According to DD-RSH-CAM, an Al-for-As substitution in monoclinic arsenic selenide (occupying 4e with 3 Se neighbours at an average 2.42 Å) has a dNN(Al–Se) at q = 0 of 2.36 angstrom, an Al dopant offset from the lattice site at q = 0 of 0.53 angstrom, a dNN(Al–Se) at q = -2 of 2.37 angstrom and an Al dopant offset from the lattice site at q = -2 of 0.25 angstrom.

At the DD-RSH-CAM level, an Al interstitial defect in cristobalite-like germanium diselenide (I-42d, no. 122) (remark: this charge state isn't settled) shows a dNN(Al–Se) at q = +3 of 2.45 angstrom, a dNN(Al–Se) at q = +2 of 2.37 angstrom, a dNN(Al–Se) at q = +1 of 2.41 angstrom, a dNN(Al–Se) at q = 0 of 2.38 angstrom, a dNN(Al–Se) at q = -1 of 2.28 angstrom and a dNN(Al–Se) at q = -2 of 2.31 angstrom.

At the r²SCAN+rVV10 level, an Al interstitial defect in orthorhombic germanium monoselenide shows a dNN(Al–Se) at q = +3 of 2.37 angstrom and a dNN(Al–Se) at q = +1 of 2.43 angstrom.

At the HSE06 hybrid DFT level, Al interstitial impurity inside a free-standing trigonal-prismatic (2H) WSe2 monolayer (remark: the same atoms are lower as another defect; such sites, shapes and spins missed their lab check) shows a minimum Al–Se distance for defect charge +1 of 2.34 angstrom, a Bader charge of the Al atom in charge state +1 of 2.07 e, a total spin moment, charge state 0 of 1 Bohr magnetons, a minimum Al–Se distance for defect charge 0 of 2.34 angstrom, a Bader charge of the Al atom in charge state 0 of 2.06 e and a total spin moment, charge state -1 of 0.0 Bohr magnetons.